Calculated properties

Crystal, Symmetry, Method, Remark, ΔEf [eV per atom], lab value
WNb3C4, Pm-3m, PET-MAD-S 1.6 (machine-learned potential), -, -0.5, -
Cu2Pt, C2/m, PBE, -, -0.1, -
corundum-type Ti2O3, R-3c, PBE+rVV10L, doubtful: it includes the strain energy of another functional's geometry, -3.0, "formation enthalpy -1520.9 kJ/mol (β, 298 K)"
Ga2B3N2P3, Cm, MACE-MPA-0 (machine-learned potential), -, -0.2, -
Rh2SbSe8, P-1, r²SCAN, doubtful: it includes the strain energy of another functional's geometry, -0.3, -
YAl4N5, Immm, PBE, -, -1.1, -
Ge13Si, R3m, r²SCAN, -, 0.0, -
HfZrSi2O8, I-4, PBE, -, -3.1, -
WIn3Al3O12, R3, TPSS, doubtful: it includes the strain energy of another functional's geometry, -2.2, -
Mg3PbO4, I4mm, rev-vdW-DF2, -, -2.1, -
Nb4CN4, I4/m, PBEsol, -, -1.0, -
K3B2Ta3O12, P-62m, MACE-MPA-0 (machine-learned potential), -, -2.8, -
Pt2Ni4FeMn, I4/mmm, PET-OMat-S (machine-learned potential), -, -0.2, -
Ga3AsP2, Cc, PET-MAD-S 1.6 (machine-learned potential), -, -0.5, -
ordered Cs0.25Rb0.75H, Pm-3m, PBEsol, -, -0.2, -
MoZrLi2O6, R-3, vdW-DF2, doubtful: it includes the strain energy of another functional's geometry, -2.7, -